Simulation summary

## sodium silver platinum fluoride (NaAgPtF₆) (P-31c)
DFT-r2SCAN results
number of electrons in occupied 4d states per Ag atom: 9.9
DOS-weighted average of E − E_VBM over occupied Ag 4d states: -0.81 eV
number of electrons in occupied 5d states per Pt atom: 7.4
DOS-weighted average of E − E_VBM over occupied Pt 5d states: -3.87 eV
number of electrons in occupied 2p states per F atom: 5.6
DOS-weighted average of E − E_VBM over occupied F 2p states: -4.32 eV

## LaCu₉Ag₂ intermetallic (R-3m)
DFT-r2SCAN results
number of electrons in occupied 5d states per La atom: 2.7
E_F-referenced center of mass of the occupied La 5d partial DOS: -3.06 eV
number of electrons in occupied 4f states per La atom: 0.2
E_F-referenced center of mass of the occupied La 4f partial DOS: -2.52 eV
number of electrons in occupied 3d states per Cu atom: 9.8
E_F-referenced center of mass of the occupied Cu 3d partial DOS: -3.03 eV

## lanthanum iron boride (La₃Fe₇B₂) (R-3m)
DFT-r2SCAN results
number of electrons in occupied 2p states per B atom: 2.8
E_F-referenced center of mass of the occupied B 2p partial DOS: -3.33 eV

## La₂ZnAl₂ intermetallic (C2/m)
DFT-r2SCAN results
number of electrons in occupied 3p states per Al atom: 2.4
E_F-referenced center of mass of the occupied Al 3p partial DOS: -1.67 eV

## YCuGa₄ intermetallic (Cmcm)
DFT-r2SCAN results
number of electrons in occupied 4d states per Y atom: 2.2
E_F-referenced center of mass of the occupied Y 4d partial DOS: -2.89 eV
number of electrons in occupied 3d states per Cu atom: 9.7
E_F-referenced center of mass of the occupied Cu 3d partial DOS: -4.21 eV
number of electrons in occupied 4s states per Ga atom: 1.1
E_F-referenced center of mass of the occupied Ga 4s partial DOS: -6.58 eV

## C₄H₁₈CaCl₂O₈ (C2/c)
r²SCAN+rVV10 results
number of electrons in occupied 1s states per H atom: 0.5
DOS-weighted average of E − E_VBM over occupied H 1s states: -5.40 eV
number of electrons in occupied 2p states per C atom: 2.6
DOS-weighted average of E − E_VBM over occupied C 2p states: -4.61 eV
number of electrons in occupied 2p states per O atom: 4.9
DOS-weighted average of E − E_VBM over occupied O 2p states: -3.46 eV

## Sc₄IrAu₂Zn intermetallic (R-3m)
DFT-r2SCAN results
number of electrons in occupied 3d states per Sc atom: 1.9
E_F-referenced center of mass of the occupied Sc 3d partial DOS: -2.37 eV
number of electrons in occupied 5d states per Ir atom: 8.2
E_F-referenced center of mass of the occupied Ir 5d partial DOS: -2.77 eV
number of electrons in occupied 5d states per Au atom: 9.6
E_F-referenced center of mass of the occupied Au 5d partial DOS: -5.32 eV

## C₂₀H₂₆Cl₄F₂N₈P₄ (P-1)
r²SCAN+rVV10 results
number of electrons in occupied 2p states per N atom: 4.0
DOS-weighted average of E − E_VBM over occupied N 2p states: -3.79 eV
number of electrons in occupied 3p states per Cl atom: 5.3
DOS-weighted average of E − E_VBM over occupied Cl 3p states: -3.60 eV
number of electrons in occupied 2p states per F atom: 5.2
DOS-weighted average of E − E_VBM over occupied F 2p states: -5.99 eV

## Cd2 O1 Te1 (I-42d)
DFT-r2SCAN results
number of electrons in occupied 4d states per Cd atom: 9.9
DOS-weighted average of E − E_VBM over occupied Cd 4d states: -7.95 eV
number of electrons in occupied 2p states per O atom: 5.3
DOS-weighted average of E − E_VBM over occupied O 2p states: -2.98 eV
number of electrons in occupied 5s states per Te atom: 1.9
DOS-weighted average of E − E_VBM over occupied Te 5s states: -10.56 eV

## La5AsS5 (C2/m)
r²SCAN+rVV10 results
number of electrons in occupied 5d states per La atom: 1.9
number of electrons in occupied 4f states per La atom: 0.2
E_F-referenced center of mass of the occupied La 4f partial DOS: -2.91 eV
number of electrons in occupied 4s states per As atom: 1.4
E_F-referenced center of mass of the occupied As 4s partial DOS: -10.65 eV
number of electrons in occupied 4p states per As atom: 3.7

## Gd2 K2 Sb2 Se9 (C2/m)
r²SCAN+rVV10 results
number of electrons in occupied 3p states per K atom: 6.0
DOS-weighted average of E − E_VBM over occupied K 3p states: -13.55 eV
number of electrons in occupied 5d states per Gd atom: 1.9
number of electrons in occupied 4f states per Gd atom: 7.1
DOS-weighted average of E − E_VBM over occupied Gd 4f states: -4.85 eV
number of electrons in occupied 5s states per Sb atom: 1.8

## Cr₅Mn intermetallic (C2/m)
DFT-r2SCAN results
number of electrons in occupied 3d states per Cr atom: 5.0
E_F-referenced center of mass of the occupied Cr 3d partial DOS: -2.76 eV
number of electrons in occupied 3d states per Mn atom: 5.6
E_F-referenced center of mass of the occupied Mn 3d partial DOS: -3.57 eV

## TiTa2Fe8Al (P3m1)
DFT-r2SCAN results
number of electrons in occupied 3p states per Al atom: 2.6
E_F-referenced center of mass of the occupied Al 3p partial DOS: -3.73 eV

## Hf1 P2 S2 Zr1 (Imm2)
DFT-r2SCAN results
number of electrons in occupied 5d states per Hf atom: 2.8
number of electrons in occupied 4d states per Zr atom: 2.8
number of electrons in occupied 3p states per P atom: 3.6
E_F-referenced center of mass of the occupied P 3p partial DOS: -3.07 eV
number of electrons in occupied 3p states per S atom: 4.6
E_F-referenced center of mass of the occupied S 3p partial DOS: -3.41 eV

## rhodium indium antimonide (Rh₃In₂Sb) (Cmcm)
DFT-r2SCAN results
number of electrons in occupied 4d states per Rh atom: 8.5
E_F-referenced center of mass of the occupied Rh 4d partial DOS: -2.17 eV
number of electrons in occupied 5s states per In atom: 1.2
E_F-referenced center of mass of the occupied In 5s partial DOS: -5.52 eV
number of electrons in occupied 5p states per In atom: 1.8
E_F-referenced center of mass of the occupied In 5p partial DOS: -2.98 eV

## Pd₅Al intermetallic (Pnma)
DFT-r2SCAN results
number of electrons in occupied 4d states per Pd atom: 9.3
E_F-referenced center of mass of the occupied Pd 4d partial DOS: -2.69 eV
number of electrons in occupied 3p states per Al atom: 1.9
E_F-referenced center of mass of the occupied Al 3p partial DOS: -4.02 eV